Computed values

tetragonal Hf4CuSi (P4/mcc); DFT (r2SCAN); D(E_F) 1.06 per eV per atom
orthorhombic CdCo(AsO4)(OH) (Pnma); r2SCAN+U; E(VB) − E(VB−1) in the spin channel of the valence-band maximum 0.05 eV